{"formula": "Sn(NMe2)4 adsorbed on fluorinated bixbyite In2O3(111), with 3.4 bridging F per nm²", "case": "molecularly adsorbed at 0.56 per nm²", "xc": "r2SCAN+rVV10", "remark": "a bond of the surface opens", "E_def(surface) [eV]": 1.18, "ΔE_def of the adsorbate [eV]": 1.09, "interaction term of the adsorption energy, with adsorbate and surface in their deformed geometries [eV]": -5.21, "nonlocal vdW term of the adsorption energy [eV]": -0.98}
{"formula": "the first transition state in the aqueous cleavage of the Si-H bond of Si(SiH3)3-H (a cluster model of silicon) by HF2⁻", "case": "4 further explicit waters, etchant at 1 mol/L, associative path; at this point: Si-F forms and 2 H transfers", "xc": "B3LYP-D4/C-PCM", "silicon–hydrogen separation along the bond to the leaving group [Å]": 1.488, "imaginary frequency magnitude [cm^-1]": 117, "Si···F distance for the bond being formed [Å]": 2.070, "angle between the incoming and leaving groups at the reaction center [°]": 83}
{"formula": "OH-terminated anatase TiO2(001) (4.7 terminal OH nm⁻²)", "case": "N atom (bonded to 2 H and N, and to Ti of the surface; one of 2 alike) of intact adsorbed N2H4, areal coverage of 0.78 per square nanometer", "xc": "r2SCAN+rVV10", "remark": "the real surface's full reconstruction is left out", "r(N-H) [Å]": 1.02, "bonded N–N distance [Å]": 1.43, "N–Ti bond length to the surface [Å]": 2.39, "vertical offset Δz from the highest non-H atom of the pre-adsorption surface [Å]": 0.4}
{"formula": "the gas-phase addition WOF4 + HCOOH → W(HCOO)(OH)F4", "xc": "PW6B95-D3(BJ)//ωB97X-D3(BJ)", "remark": "not checked against measurements; a species has a lower isomer", "reaction enthalpy ΔH_r (298 K) [kJ mol⁻¹]": 4.0}